pristine (101) facet of anatase TiO2, etch step CH2F2(g) → CH2F (on 1 O and 1 Ti) + F (on 1 Ti) (CH2F2 breaking its C-F bond), 1.16 nm² surface cell by rev-vdW-DF2//r²SCAN+rVV10 (remark: not checked against measurements) → E_ads = E(surface + reactant) − E(surface) − E(reactant) -0.46 eV, relative energy of the product (separated reactants = 0) -1.18 eV
Si(111), with one H on each top Si atom, etch step (*Si)3SiBr + HF(g) → (*Si)2SiBrF + *SiH (HF breaking the Si-Si back bond), 1.15 nm² cell by r²SCAN+rVV10 (remark: its k-points omit Γ, so the gap may be too wide; other bonds change too) → calculated bandgap of the thin slab with surface states in the adsorbed-product configuration 1.49 eV
InGaZnO4 in a low-density amorphous state at 5.24 g/cm³, Ga atom (bonded to 4 O; 3.40 Å from the defect) at an O vacancy holding one H (charge -1; as H on metal; the missing O was bonded to 1 In, 1 Ga and 1 Zn; nearest metals Ga at 1.7 Å, Zn at 1.9 Å, Zn at 2.9 Å, In at 3.2 Å and In at 3.6 Å) by LAK on r²SCAN geometries (remark: such values missed their lab check; a learned potential made the glass; it may ionize in a larger cell; metals trap two of the electrons, and in HSE06 such forms are almost never as stable as charge +1) → ⁷¹Ga quadrupole coupling C_Q (eQV_zz/h) 12.2 MHz
B in place of one Si atom 1.9 Å below the Co/Si-terminated CoSi2(110) surface by rev-vdW-DF2 → perpendicular height of boron measured from the outermost atoms of the clean surface -2.50 Å, off-site displacement of B 0.73 Å, d_min(B–Co) 1.96 Å, d_min(B–Si) 2.37 Å, Bader charge on B -0.17 e, maximum atomic displacement d_max in the host 1.06 Å
the reaction Mo(CH2CHCH2)Cp(CO)2* → MoCp(CO)2* + CH2CHCH2* on Mo(111) by r²SCAN+rVV10//rev-vdW-DF2 (remark: the same calculation in rev-vdW-DF2 missed its lab check) → transition-state energy relative to the adsorbed reactant 0.46 eV, apparent activation barrier, referenced to the gas-phase reactant -4.06 eV
cubic CdS (space group No. 216), interstitial Mo atom (Mo_{i}), Δμi = 0 for all elements, relative to the elemental phases by r²SCAN with HSE06 band edges (remark: a lower state may be missing; an unsure finite-size correction; not checked against measurements) → ΔHf (EF = E_VBM + Eg/2) 2.79 eV, equilibrium charge state for a mid-gap Fermi level 3 e
H2 adsorbed on a β-Si3N4(0001) surface terminated with 6.0 NH2 nm⁻² and 6.0 NH nm⁻², non-dissociative adsorption, θ = 0.67 nm⁻² by rev-vdW-DF2//r²SCAN+rVV10 (remark: not checked against measurements) → adsorption energy (negative if bound) -0.07 eV
clean (111) surface of copper, reaction Hf(OtBu)4 → C16H35HfO4* + H* (by C-H scission; Hf(OtBu)4 = tetrakis(tert-butoxo)hafnium) at a full inhibitor layer of acetic acid (bound by AcOH → C2H3O2* + ½ H2; 6.7 per nm²), less one molecule per cell,, 1.48 nm² slab cell, gas phase at 10 Pa by transition-state theory on rev-vdW-DF2//r²SCAN+rVV10 (remark: not checked against measurements; the inhibitors move aside, over an unknown barrier; with estimated vibrations) → kB T² d ln k/dT for the reaction from the adsorbed state at 250 °C 1.90 eV, log10 of the rate constant from the adsorbed state in s⁻¹ at 250 °C -6.7, log10 of the backward rate constant (s⁻¹) at 250 °C 9.7, log10 of the reaction probability per impingement at T = 250 °C -22.6
reaction Al(CH3CH(CH2)CH3)(EtCp)* → Al(EtCp)* + CH3CH(CH2)CH3* on Al/Ni-terminated NiAl(110) by rev-vdW-DF2 (remark: this method missed its lab check) → transition-state energy relative to the adsorbed reactant 0.36 eV
CF3C(O)2CHC(CF3)O on Ru(0001) by rev-vdW-DF2 (remark: this method missed its lab check) → E_f (vs. H2O(g), CH4(g), HF(g), H2(g)) 8.21 eV
dissociation of IrO2H into IrO2 and H in the gas phase by r²SCAN-D4//ωB97X-D3(BJ) (remark: not checked against measurements) → BDE(0 K) 3.68 eV
bare RuAl(110) surface, surface Ru atom (bonded to 6 Al and 4 Ru, and to Si of the adsorbate; 0.1 Å above the adsorbate-free surface's top heavy atom) beside intact adsorbed SiH3, 1.00 nm⁻² coverage by r²SCAN on r²SCAN+rVV10 geometries (remark: partly dissociated, with a bond stretched by over 18%; at best metastable, as a reacted form is lower) → ground-state partial charge on Ru from Bader analysis -1.61 e, QTAIM charge of Ru in the presence of the core hole, including the hole's charge -1.49 e